Relaxed structures from a DFT study of P on Ge's site in Ge4Se3S (P-1)

They can include metastable forms and reference structures, such as a clean host or a free molecule. Learned potentials proposed many of the starting structures, and made any amorphous part.

A periodic cell (Ge71PS18Se54, charge -1), relaxed in r2SCAN+rVV10:
144
Lattice="7.2487 8.5952 -10.8559 7.1351 8.7137 10.8612 10.3895 -8.62 10.8881" pbc="T T T"
S 5.505 6.411 -7.012
Se 7.879 9.346 -6.944
Ge 7.891 6.791 -6.687
Ge 7.56 4.633 -4.113
Ge 13.43 4.62 -4.093
Ge 10.021 7.596 -4.102
Ge 12.347 10.407 -4.091
Se 10.083 5.047 -3.828
S 12.408 7.982 -3.768
Se 4.704 2.176 -1.631
Se 10.58 2.169 -1.631
Se 7.119 5.099 -1.625
Se 13.005 5.074 -1.6
Se 9.474 7.962 -1.62
Se 11.909 10.852 -1.603
Ge 2.178 1.85 -1.425
Ge 13.933 1.844 -1.358
Ge 8.061 1.852 -1.41
Ge 6.943 7.644 -1.428
Ge 12.836 7.614 -1.395
Ge 11.759 13.4 -1.396
Ge 4.617 4.71 -1.344
Ge 10.492 4.699 -1.325
Ge 9.389 10.493 -1.342
Ge 6.088 1.022 1.348
Ge 11.909 1.062 1.382
Ge 8.581 3.904 1.441
Ge 10.869 6.83 1.386
Ge 16.68 6.846 1.374
Ge 15.638 12.607 1.385
Ge 17.805 1.079 1.496
Ge 13.3 9.69 1.486
Se 3.57 0.621 1.602
Se 9.4 0.68 1.643
Se 6.047 3.57 1.584
Se 11.789 3.598 1.603
Ge 14.349 3.877 1.591
Se 8.364 6.447 1.643
Se 14.179 6.467 1.649
Se 15.305 0.726 1.724
Se 10.77 9.365 1.664
Se 16.644 9.356 1.695
Se 13.133 12.244 1.663
Se 15.559 15.136 1.684
Se 17.875 3.664 1.786
S 3.291 3.413 3.707
S 4.15 -2.244 3.818
S 10.001 -2.212 3.836
S 8.946 3.549 3.811
S 7.852 9.321 3.832
S 13.714 9.34 3.848
Se 6.454 0.716 3.861
Se 12.28 0.709 3.889
S 14.574 3.607 3.894
Se 5.419 6.436 3.89
Se 11.264 6.469 3.882
Se 17.018 6.496 3.919
Se 10.175 12.264 3.884
Se 16.071 12.251 3.884
P 17.883 4.349 4.008
Ge 6.52 -1.848 4.144
Ge 3.213 1.029 4.09
Ge 8.99 1.14 4.139
Ge 5.622 3.86 4.074
Ge 11.384 3.902 4.11
Ge 7.931 6.888 4.138
Ge 13.787 6.888 4.145
Ge 10.235 9.704 4.149
Ge 12.38 -1.819 4.175
Ge 14.794 1.303 4.212
Ge 19.561 6.111 4.172
Ge 16.101 9.715 4.167
Ge 12.7 12.694 4.153
Ge 13.481 4.743 6.732
Ge 12.37 10.537 6.745
Ge 18.275 10.506 6.729
Ge 12.06 -3.981 6.777
Ge 8.654 -0.995 6.775
Ge 14.515 -0.994 6.776
Ge 10.978 1.795 6.775
Ge 16.822 1.83 6.759
Ge 7.577 4.777 6.763
Ge 9.898 7.566 6.75
Ge 15.79 7.551 6.788
Ge 21.63 7.571 6.759
Ge 19.322 4.774 6.877
Se 8.708 -3.551 7.041
Se 7.625 2.222 7.044
Se 19.373 2.228 7.047
Se 12.42 7.987 7.038
Se 14.584 -3.559 7.051
S 11.036 -0.63 7.111
S 16.898 -0.603 7.093
Se 13.503 2.196 7.076
S 9.959 5.143 7.088
S 15.858 5.13 7.113
S 21.702 5.135 7.129
Se 18.316 7.96 7.06
S 14.755 10.923 7.081
S 20.651 10.916 7.118
Se 12.921 5.111 9.236
Se 9.454 8.021 9.241
Se 9.213 -6.414 9.294
Se 11.623 -3.539 9.277
Se 14.001 -0.673 9.282
Se 8.116 -0.646 9.267
Se 10.547 2.238 9.267
Se 16.418 2.241 9.282
Se 7.034 5.139 9.252
Se 18.782 5.125 9.34
Se 15.336 8.02 9.273
Se 21.221 8.019 9.276
Ge 9.102 -3.88 9.54
Ge 11.479 -0.995 9.488
Ge 8.037 1.89 9.548
Ge 10.401 4.783 9.458
Ge 16.241 4.783 9.487
Ge 12.825 7.639 9.538
Ge 6.939 7.676 9.525
Ge 13.917 1.861 9.593
Ge 18.708 7.676 9.565
Ge 13.172 -4.779 12.205
Ge 14.269 3.999 12.243
Ge 15.385 -1.797 12.299
Ge 20.158 3.994 12.273
Ge 10.849 6.793 12.312
Ge 16.704 6.852 12.324
Ge 17.773 1.062 12.363
Ge 22.598 6.891 12.378
Se 12.893 -2.283 12.529
Ge 11.97 1.069 12.467
Se 11.758 3.644 12.476
Se 17.647 3.612 12.549
Se 14.179 6.536 12.511
Se 15.25 0.731 12.578
Se 20.072 6.531 12.557
Se 14.681 3.694 14.747
S 12.312 0.841 14.766
Ge 11.376 4.013 14.972
Ge 17.188 4.078 15.028
Ge 14.611 1.113 15.067
Ge 16.866 1.938 17.65
Se 16.915 -0.613 17.917
S 19.261 2.307 17.959

A periodic cell (Ge31PS8Se24, charge -1), relaxed in r2SCAN+rVV10:
64
Lattice="-11.7588 0.0165 -0.0215 3.5389 -2.9523 -10.8487 -3.7098 -11.5476 0.0072" pbc="T T T"
Ge -1.056 -7.536 -9.747
Ge -11.795 -13.523 -9.587
Ge -5.945 -13.364 -9.63
Se 0.235 -10.997 -9.597
Ge -6.777 -7.746 -9.561
Ge -8.905 -10.755 -9.493
Ge -4.515 -4.828 -9.477
Se -9.247 -8.172 -9.379
Ge 1.35 -4.718 -9.444
Se -8.446 -13.852 -9.297
Se -6.03 -10.901 -9.303
Se -7.011 -5.21 -9.285
Se -1.166 -5.072 -9.26
Se -3.462 -8.053 -9.24
Se -2.541 -13.744 -9.132
Ge -2.891 -10.543 -8.97
P -0.773 -10.417 -7.619
Se -0.48 -8.153 -7.296
S -8.975 -11.005 -7.142
S -9.925 -5.271 -7.149
S -4.096 -5.152 -7.099
Se -1.869 -2.269 -7.081
Se -7.685 -2.246 -7.094
Se -6.402 -8.053 -7.049
Ge -9.713 -7.719 -6.917
Ge -8.878 -13.36 -6.779
S -3.663 -10.884 -6.763
Ge -6.346 -10.66 -6.814
Ge -3.924 -7.563 -6.753
Ge -7.563 -4.782 -6.808
Ge -1.727 -4.765 -6.766
Ge -3.159 -13.192 -6.553
Ge -10.217 -9.728 -4.231
Ge -4.357 -9.745 -4.164
Ge -7.869 -6.969 -4.212
Ge -2.027 -6.949 -4.188
Ge -5.424 -4.012 -4.214
Ge 0.441 -3.991 -4.182
Ge -3.15 -1.157 -4.216
Ge -9.033 -1.134 -4.242
Se -10.212 -12.279 -3.912
S -1.964 -9.356 -3.857
Se -11.258 -6.515 -3.927
Se -5.357 -6.539 -3.855
S -3.047 -3.59 -3.871
S -8.94 -3.549 -3.881
Se -4.355 -12.299 -3.817
S -7.843 -9.375 -3.831
Se -10.758 -9.368 -1.727
Se -4.881 -9.397 -1.655
Se -8.296 -6.479 -1.708
Se -2.428 -6.455 -1.709
Se -11.826 -3.594 -1.711
Se -5.961 -3.586 -1.712
Se -9.447 -0.682 -1.717
Se -3.577 -0.694 -1.691
Ge -13.285 -9.687 -1.514
Ge -8.477 -3.954 -1.51
Ge -2.59 -3.929 -1.497
Ge -7.408 -9.709 -1.435
Ge -10.8 -6.845 -1.409
Ge -6.072 -1.055 -1.407
Ge -4.917 -6.875 -1.312
Ge -0.166 -1.089 -1.313

A periodic cell (Ge31PS8Se24, charge +1), relaxed in HSE06:
64
Lattice="-11.7588 0.0165 -0.0215 3.5389 -2.9523 -10.8487 -3.7098 -11.5476 0.0072" pbc="T T T"
Ge -3.511 -10.465 -9.607
Ge -6.966 -7.621 -9.553
Ge -1.17 -7.638 -9.635
Ge -11.733 -13.508 -9.501
Ge -5.859 -13.411 -9.512
Ge -9.262 -10.563 -9.412
Ge 1.365 -4.871 -9.418
Ge -4.528 -4.755 -9.442
Se -2.463 -13.878 -9.202
Se -8.351 -13.772 -9.192
Se -5.962 -10.882 -9.17
Se -0.087 -10.924 -9.24
Se -9.461 -8.04 -9.244
Se -3.647 -7.978 -9.224
Se -1.16 -5.161 -9.161
Se -7.052 -5.093 -9.223
S -2.819 -10.898 -7.178
P -0.72 -10.485 -7.061
Se -0.686 -8.171 -7.105
S -9.948 -5.208 -7.072
S -4.097 -5.102 -7.062
S -8.884 -10.895 -7.049
Se -6.592 -7.941 -7.029
Se -7.62 -2.208 -7.018
Se -1.678 -2.196 -7.019
Ge -8.813 -13.313 -6.697
Ge -6.52 -10.471 -6.676
Ge -9.843 -7.622 -6.746
Ge -4.076 -7.498 -6.684
Ge -7.564 -4.764 -6.73
Ge -1.718 -4.729 -6.68
Ge 0.861 -1.851 -6.728
Ge -10.237 -9.728 -4.109
Ge -4.337 -9.727 -4.087
Ge -7.919 -6.936 -4.132
Ge -2.038 -6.947 -4.092
Ge -11.309 -3.954 -4.131
Ge -5.444 -3.939 -4.126
Ge -8.99 -1.154 -4.126
Ge -3.104 -1.143 -4.128
Se -5.399 -6.494 -3.872
Se -10.176 -12.275 -3.828
Se -4.292 -12.266 -3.831
S -7.851 -9.337 -3.791
S -1.965 -9.343 -3.753
Se -11.282 -6.497 -3.847
S -8.934 -3.563 -3.784
S -3.06 -3.558 -3.802
Se -11.858 -3.57 -1.661
Se -10.751 -9.362 -1.627
Se -4.888 -9.35 -1.623
Se -8.358 -6.454 -1.637
Se -2.493 -6.448 -1.619
Se -5.966 -3.581 -1.634
Se -9.425 -0.68 -1.637
Se -3.546 -0.68 -1.634
Ge -13.272 -9.697 -1.417
Ge -7.404 -9.7 -1.428
Ge -10.853 -6.839 -1.351
Ge -4.991 -6.821 -1.385
Ge -8.489 -3.912 -1.419
Ge -2.621 -3.908 -1.438
Ge -0.165 -1.06 -1.341
Ge -6.042 -1.049 -1.339

A periodic cell (Ge31PS8Se24, charge -1), relaxed in HSE06:
64
Lattice="-11.7588 0.0165 -0.0215 3.5389 -2.9523 -10.8487 -3.7098 -11.5476 0.0072" pbc="T T T"
Ge -1.133 -7.6 -9.55
Ge -5.874 -13.476 -9.531
Ge -9.128 -10.674 -9.539
Ge -6.932 -7.669 -9.466
Ge -11.794 -13.339 -9.425
Ge -4.552 -4.869 -9.403
Se -8.373 -13.886 -9.263
Se -5.93 -10.933 -9.33
Ge -3.38 -10.612 -9.322
Se -9.404 -8.179 -9.254
Se -2.524 -13.701 -9.192
Se -3.609 -8.026 -9.246
Se -7.074 -5.147 -9.172
Se -1.168 -5.1 -9.176
Ge 1.401 -4.728 -9.224
Se 0.065 -10.775 -9.127
S -8.633 -11.057 -7.186
S -3.231 -10.856 -7.013
Se -6.498 -8.08 -6.999
Se -0.761 -7.95 -7.008
S -4.095 -5.172 -7.046
S -9.999 -4.985 -6.97
Se -1.794 -2.217 -7.02
Se -7.593 -2.136 -6.994
P -11.694 -10.083 -6.938
Ge -6.224 -10.648 -6.825
Ge -9.992 -8.363 -6.773
Ge -5.037 -1.865 -6.787
Ge -2.984 -13.17 -6.701
Ge -4.002 -7.607 -6.746
Ge -7.71 -4.693 -6.692
Ge -1.729 -4.736 -6.715
Ge -7.933 -6.932 -4.19
Ge 0.449 -3.975 -4.169
Ge -9.032 -1.125 -4.164
Ge -4.335 -9.752 -4.132
Ge -2.03 -6.948 -4.118
Ge -5.452 -3.964 -4.14
Ge -3.118 -1.159 -4.141
Ge -10.235 -9.722 -4.031
Se -5.41 -6.501 -3.852
Se -10.203 -12.255 -3.824
Se -4.316 -12.281 -3.781
S -1.968 -9.352 -3.765
Se -11.272 -6.5 -3.838
S -3.07 -3.565 -3.785
S -8.945 -3.53 -3.795
S -7.872 -9.334 -3.744
Se -8.363 -6.43 -1.685
Se -11.859 -3.575 -1.665
Se -10.795 -9.336 -1.589
Se -4.895 -9.342 -1.634
Se -2.484 -6.461 -1.628
Se -5.985 -3.578 -1.64
Se -9.448 -0.666 -1.644
Se -3.56 -0.685 -1.643
Ge -13.323 -9.684 -1.423
Ge -7.402 -9.702 -1.383
Ge -4.994 -6.816 -1.362
Ge -8.509 -3.911 -1.425
Ge -2.609 -3.926 -1.418
Ge -10.852 -6.789 -1.349
Ge -6.056 -1.054 -1.341
Ge -0.172 -1.075 -1.276

A periodic cell (Ge31PS8Se24, charge +1), relaxed in DD-RSH-CAM:
64
Lattice="-11.7588 0.0165 -0.0215 3.5389 -2.9523 -10.8487 -3.7098 -11.5476 0.0072" pbc="T T T"
Ge -3.51 -10.468 -9.612
Ge -6.968 -7.622 -9.563
Ge -1.17 -7.638 -9.645
Ge -11.734 -13.509 -9.512
Ge -5.86 -13.412 -9.522
Ge -9.26 -10.567 -9.415
Ge 1.368 -4.873 -9.42
Ge -4.525 -4.758 -9.446
Se -2.467 -13.879 -9.201
Se -8.355 -13.772 -9.191
Se -5.966 -10.881 -9.17
Se -0.088 -10.925 -9.242
Se -9.465 -8.041 -9.243
Se -3.649 -7.979 -9.221
Se -1.16 -5.158 -9.161
Se -7.054 -5.091 -9.224
S -2.819 -10.898 -7.173
P -0.721 -10.486 -7.058
Se -0.688 -8.17 -7.104
S -9.949 -5.206 -7.067
S -4.099 -5.1 -7.057
S -8.886 -10.894 -7.043
Se -6.595 -7.938 -7.028
Se -7.624 -2.204 -7.018
Se -1.68 -2.192 -7.018
Ge -8.814 -13.311 -6.685
Ge -6.521 -10.471 -6.665
Ge -9.844 -7.621 -6.735
Ge -4.075 -7.496 -6.671
Ge -7.565 -4.763 -6.721
Ge -1.719 -4.727 -6.671
Ge 0.863 -1.848 -6.716
Ge -10.237 -9.727 -4.117
Ge -4.336 -9.727 -4.096
Ge -7.919 -6.937 -4.145
Ge -2.038 -6.949 -4.102
Ge -11.309 -3.954 -4.141
Ge -5.444 -3.939 -4.137
Ge -8.991 -1.156 -4.137
Ge -3.104 -1.145 -4.141
Se -5.395 -6.497 -3.873
Se -10.173 -12.278 -3.828
Se -4.288 -12.268 -3.832
S -7.851 -9.339 -3.796
S -1.963 -9.345 -3.758
Se -11.28 -6.499 -3.848
S -8.933 -3.563 -3.788
S -3.059 -3.56 -3.807
Se -11.858 -3.571 -1.661
Se -10.749 -9.364 -1.625
Se -4.886 -9.351 -1.622
Se -8.355 -6.454 -1.638
Se -2.49 -6.448 -1.62
Se -5.964 -3.583 -1.633
Se -9.422 -0.681 -1.638
Se -3.542 -0.681 -1.635
Ge -13.274 -9.695 -1.414
Ge -7.406 -9.697 -1.424
Ge -4.99 -6.82 -1.375
Ge -8.491 -3.909 -1.413
Ge -2.624 -3.905 -1.434
Ge -10.852 -6.838 -1.34
Ge -0.164 -1.059 -1.331
Ge -6.041 -1.048 -1.328

A periodic cell (Ge31PS8Se24, charge -1), relaxed in DD-RSH-CAM:
64
Lattice="-11.7588 0.0165 -0.0215 3.5389 -2.9523 -10.8487 -3.7098 -11.5476 0.0072" pbc="T T T"
Ge -1.133 -7.602 -9.56
Ge -5.874 -13.476 -9.541
Ge -9.127 -10.675 -9.54
Ge -6.932 -7.67 -9.475
Ge -11.796 -13.338 -9.436
Ge -4.55 -4.872 -9.405
Se -8.375 -13.885 -9.263
Se -5.93 -10.931 -9.332
Ge -3.377 -10.614 -9.324
Se -9.407 -8.174 -9.259
Se -2.528 -13.701 -9.192
Se -3.613 -8.026 -9.244
Se -7.077 -5.146 -9.172
Se -1.17 -5.099 -9.176
Ge 1.401 -4.73 -9.226
Se 0.061 -10.774 -9.128
S -8.633 -11.051 -7.178
S -3.228 -10.85 -7.008
Se -6.502 -8.079 -6.998
Se -0.761 -7.949 -7.004
S -4.096 -5.171 -7.04
S -10.003 -4.993 -6.966
Se -1.794 -2.213 -7.019
Se -7.597 -2.135 -6.994
P -11.698 -10.085 -6.933
Ge -6.22 -10.65 -6.816
Ge -9.987 -8.359 -6.768
Ge -5.036 -1.861 -6.777
Ge -2.982 -13.166 -6.69
Ge -4.002 -7.606 -6.735
Ge -7.712 -4.694 -6.681
Ge -1.728 -4.737 -6.705
Ge -7.934 -6.932 -4.204
Ge -5.452 -3.965 -4.15
Ge 0.45 -3.977 -4.18
Ge -3.118 -1.162 -4.153
Ge -9.034 -1.126 -4.175
Ge -4.335 -9.753 -4.141
Ge -2.029 -6.951 -4.129
Ge -10.236 -9.722 -4.037
Se -5.408 -6.505 -3.852
Se -10.201 -12.257 -3.826
Se -4.313 -12.284 -3.779
S -1.967 -9.355 -3.77
Se -11.268 -6.504 -3.837
S -3.069 -3.568 -3.791
S -8.944 -3.529 -3.8
S -7.874 -9.334 -3.747
Se -8.359 -6.43 -1.687
Se -11.857 -3.576 -1.665
Se -10.795 -9.337 -1.588
Se -4.893 -9.343 -1.633
Se -2.481 -6.462 -1.629
Se -5.984 -3.58 -1.639
Se -9.445 -0.665 -1.644
Se -3.556 -0.685 -1.644
Ge -13.327 -9.68 -1.421
Ge -7.405 -9.7 -1.379
Ge -4.994 -6.815 -1.352
Ge -8.511 -3.908 -1.421
Ge -2.612 -3.924 -1.416
Ge -10.85 -6.787 -1.339
Ge -6.054 -1.054 -1.332
Ge -0.17 -1.074 -1.263
